DFT results

* (-111) face of β-ZrF4, reaction Zr* + 4 F* + SiCl4(g) → Zr vacancy + ZrF3Cl(g) + SiFCl3(g) at a top Zr atom (originally bonded to 6 F), simulation cell with a 1.80 nm² cross-section parallel to the surface: RPBE//r²SCAN+rVV10 (remark: r2SCAN+rVV10 missed its lab check on which materials etch) overall reaction energy, normalised to the number of atoms removed 0.30 eV
* β-Si3N4 (P63/m), vacancy of Si, charge -1, spin 1/2, about C1 symmetry, nucleus: N with 3 Si at 1.74 to 1.75 Å, 2.59 Å from the atom with the most spin: hybrid DFT (HSE06) p-projected spin magnetization within the atom's PAW sphere 0.066 electrons
* a-HfO2 (6.7 OH/nm²), reaction HfCl4 → HfCl3* + Cl* at a full inhibitor layer of 2,2,6,6-tetramethyl-3,5-heptanedione (enol) (bound by Hthd + OH* → C11H19O2* + H2O; 1.7 per nm²), cell footprint 1.19 nm²: optB88-vdW//r²SCAN+rVV10 (remark: not checked against measurements; from a constrained structure, not a true saddle; one patch of a glass that a learned potential made; the top may be a constrained point on the way into the layer) transition-state energy relative to the separated reactants 0.86 eV, transition-state destabilization by the inhibitor (positive if raised), inhibited minus uninhibited surface at their respective best sites 2.86 eV
* diamond cubic silicon (Fd-3m), O_i–Pt_Si, charge +1, spin 1/2, about Cs symmetry, nucleus: Si with 4 Si at 2.35 to 2.36 Å, 5.84 Å from the atom with the most spin, mean of 2 alike: PBEsol on HSE06 geometries (remark: probably depends on the cell's size) Voronoi atomic spin population ρ 0.019 electrons
* gaseous Rh(chd), name: (1,3-cyclohexadiene)rhodium: r²SCAN-D4//ωB97X-D3(BJ) (remark: not checked against measurements) ionization energy without geometry relaxation 5.89 eV, IE_ad 5.73 eV, electron affinity (vertical) 0.54 eV, adiabatic electron affinity (EA_a) 0.62 eV, E(neutral) − E(anion) at the anion's equilibrium geometry 0.62 eV
* Cu2O(100) with bridging OH at an areal density of 5.6/nm², standing in for copper's native oxide, reaction O-H* + WCl5 → O-WCl4* + HCl, cell footprint 1.43 nm²: r²SCAN+rVV10 q_B(reacting O, TS) from Bader charge analysis -1.16 e, q_B(reacting H, TS) from Bader charge analysis 0.45 e, q_B(reacting W, TS) from Bader charge analysis 2.18 e, q_B(reacting Cl, TS) from Bader charge analysis -0.47 e
* the gas-phase reaction SiF2(CH3)2 → SiF2CH2 + CH4: r²SCAN-D4//PBE0-D3(BJ) (remark: the same calculation in ωB97M-V missed its lab check on main-group barriers) transition-state enthalpy relative to reactants at 298 K, one step 366.6 kJ mol⁻¹
* gas-phase reaction AlCpCl2 → AlCl2 + Cp: ωB97M(2)//PBE0-D3(BJ) (remark: not checked against measurements) bond dissociation enthalpy, ΔH_298 342.3 kJ mol⁻¹
* one V adatom on free-standing monolayer 1H-MoS2 with a 21.8° pentagon-heptagon tilt boundary containing S-S bonds: r²SCAN+rVV10 (remark: this method missed its lab check) E_bind at the most favourable binding site, free-atom reference, positive when bound 6.82 eV, energy of the transition state for crossing the sheet, with the free atom as zero -4.76 eV, energy of the V atom at its global minimum site, bulk V as reference -1.91 eV, energy of the penetration transition state referenced to bulk V 0.15 eV, ΔE at the most stable site, relative to an adatom on the defect-free sheet -4.38 eV, transition-state energy for passing through the sheet, relative to an adatom on the pristine sheet -2.32 eV
* adsorbed OH on CH3-terminated amorphous SiO2, with 4.1 CH3 per nm² bonded to surface Si, molecular adsorption, coverage 0.69 nm⁻²: r²SCAN+rVV10 (remark: one small patch, and a learned potential made the glass; at best metastable, as a reacted form is lower in r2SCAN+rVV10; a bond of the surface opens) q_ads (Bader, net) -0.85 e, vacuum-level change caused by the adsorbate 0.18 eV, absolute Hirshfeld spin moment of the adsorbate 0.00 μ_B
* α-arsenic triselenide, Ta_i defect: r²SCAN+rVV10 with HSE06 band edges (remark: a lower state may be missing; such peaks were too low in GaN) peak photon energy emitted if hole capture by the -1 charge state is radiative 0.82 eV
* indium gallium zinc oxide (R3m), Rh_Ga defect: DD-RSH-CAM (remark: less sure for a partly filled d or f shell; the host's gap may be too wide) transition level ε(2+/1+) measured from the VBM 0.83 eV, transition level ε(2+/1+) measured down from the CBM 3.63 eV, transition level ε(1+/0) measured from the VBM 1.85 eV, transition level ε(1+/0) measured down from the CBM 2.61 eV, transition level ε(0/1−) measured from the VBM 3.79 eV, transition level ε(0/1−) measured down from the CBM 0.68 eV
* an intermediate of the gas-phase reaction Ru(C2H5)Cp(CO)2 + SiCl(OSiH3)3 → RuCpCl(CO)2 + Si(OSiH3)3(CH2CH3), singlet, whose only reacting bonds are the old Ru-C and the new Si-C; second reactant: a molecular model of a chloride; surface modeled: silica: ωB97M-V//ωB97X-D3(BJ) (remark: not checked against measurements) relative enthalpy at 298 K (vs. separated reactants) 101.8 kJ mol⁻¹
* the reaction MoH2(Cp)* → MoH(Cp)* + H* on Mo(110): RPBE//rev-vdW-DF2 (remark: this method puts whole depositions too far uphill) reaction energy relative to isolated adsorbed species, without coadsorbate interactions 0.46 eV
* polar o-Hf0.5Zr0.5O2 with 12.5% of the cations replaced by Ce, (111)-oriented film, ε = -2% (biaxial), one Hf14Zr14Ce4O64 special quasirandom structure, monodomain, x1 along the long cell axis, x3 along P referenced to fluorite: DFT (r2SCAN) (remark: not checked against measurements) elastic constant C44 83 GPa, elastic constant C55 82 GPa, elastic constant C66 119 GPa
* water-induced rupture of the Ge–Ge bond in the model germanium cluster GeH2(GeH3)-GeH3 with the aid of H3PO4 in aqueous medium, 3 extra explicit H2O, [etchant] = 1 M, direct route, no adduct: ωB97M-V/SMD//B3LYP-D4 (remark: this method missed its lab check; the change with temperature is unreliable; ωB97M-V's barriers for Ge and SiGe are far above those from measured etch rates) activation free energy at 80 °C (largest rise from the reactants or any earlier minimum) 188.8 kJ mol⁻¹, per-bond log10 TST rate (rate in s⁻¹) for 1 M etchant at T = 80 °C -15.1, activation free energy at 160 °C (largest rise from the reactants or any earlier minimum) 204.6 kJ mol⁻¹, per-bond log10 TST rate (rate in s⁻¹) for 1 M etchant at T = 160 °C -11.7
* MoYC2 (Pnma), r²SCAN meta-GGA geometry, axes labelled c, a, b from longest to shortest: DFT-PBEsol a-axis ρ₀λ figure of merit in the constant-mean-free-path approximation 26.8 ×10⁻¹⁶ Ω m², ρ₀λ product along b (constant mean free path approximation) 16.4 ×10⁻¹⁶ Ω m², c-axis ρ₀λ figure of merit in the constant-mean-free-path approximation 18.9 ×10⁻¹⁶ Ω m², ρ·λ (constant-MFP model, with ρ taken as 3/Tr σ) 19.8 ×10⁻¹⁶ Ω m²
* homogeneous gas reaction in which RhCl(PF3) oxidatively adds CH3CH2I to afford Rh(C2H5)ClI(PF3): ωB97M-V//ωB97X-D3(BJ) (remark: this method missed its lab check on activation energies; backside and radical paths weren't searched) singlet TS enthalpy relative to isolated reactants (T = 298 K) -34.9 kJ mol⁻¹
* Ca4Sn3O10 (Ruddlesden-Popper), P21/c space group, no applied stress, a ≤ b in the frame of the ideal RP cell: r²SCAN+rVV10 (remark: the Ruddlesden-Popper cell can't hold tilts that may lower it) lattice parameter a 3.968 angstrom, cell length b 3.968 angstrom, unit-cell dimension c 27.619 angstrom, volume per formula unit 217.28 Å3
* AlHF2 adsorbed on Al/Co-terminated CoAl(110): detailed balance with unit sticking on r²SCAN+rVV10//rev-vdW-DF2 (remark: the same calculation in rev-vdW-DF2 missed its lab check on binding energies; the slab's lower magnetic state isn't used) log10 of the rate constant for desorption in s⁻¹ at 200 °C -14.9, log10 of the rate constant for desorption in s⁻¹ at 300 °C -9.4, log10 of the rate constant for desorption in s⁻¹ at 400 °C -5.6
* pair of Pt(111) electrodes separated by amorphous HfO2, Hf atom (bonded to 6 O at 2.05 to 2.44 Å and 2 Pt at 2.99 to 3.43 Å; 3.0 Å into the amorphous HfO2 from the electrode's outer plane) in a stack: PBEsol ΔSCF on r²SCAN geometries (remark: atoms' shifts narrowly missed their lab check; one small model of the interface; the stack has a lower, rebuilt form; the oxide's binding energies are probably too high) Hf 4f core-level shift relative to the free HfF4 molecule (solid BE from E_F, molecular BE from E_vac) -9.26 eV
* pair of neutral Al and Cr atoms in vacuum, lowest electronic state located, positive if the negative end points away from Cr: scalar-relativistic r²SCAN electric dipole moment at an internuclear distance of 1.6 Å 3.03 D, electric dipole moment at an internuclear distance of 1.8 Å 1.20 D, electric dipole moment at an internuclear distance of 2 Å 1.59 D, electric dipole moment at an internuclear distance of 2.2 Å 1.87 D, electric dipole moment at an internuclear distance of 2.4 Å 1.33 D
* adsorbed MoNCl on β-phase Mo2N(001) with a mixed Mo–N termination: r²SCAN+rVV10//rev-vdW-DF2 (remark: the same calculation in rev-vdW-DF2 missed its lab check) formation energy ΔE_f with respect to solid molybdenum and gaseous HCl, NH3 and H2 -1.30 eV
* MnP-type nickel monosilicide, Al_Ni defect: DFT-PBEsol (remark: not checked against measurements) change in defect formation energy at -1.5% volumetric strain under hydrostatic deformation 122 meV, change in defect formation energy at +1.5% volumetric strain under hydrostatic deformation -120 meV, strain-induced change in formation energy, (001) biaxial strain of -2% 201 meV, strain-induced change in formation energy, (001) biaxial strain of +2% -233 meV, ΔE_f at -1% strain under uniaxial stress along [100] 4 meV, ΔE_f at +1% strain under uniaxial stress along [100] -9 meV